Simulation summary

[MACE-MPA-0 (machine-learned potential)] Ba2TiPbO6 (P4/mmm): ΔHf = -2.5 eV/atom
[LDA] Ti2SiSn (P-6m2): ΔHf = -0.4 eV/atom
[r2SCAN] TiWO5 (Pmn2_1) (remark: doubtful: it includes the strain energy of another functional's geometry): ΔHf = -2.7 eV/atom
[PET-OMat-S (machine-learned potential)] La2FeCoSi2 (P-4m2): ΔHf = -0.6 eV/atom